First-principles data

Within DFT (PBE), tetragonal GaPSe₄ [I4̄] (biaxially strained by -1.2% in the (001) plane) is found to have a mh* (harmonic average over directions) of 0.706 m₀, a strain-induced change in total energy of 0.500 meV/atom and an average in-plane stress (tensile positive) of -0.199 GPa.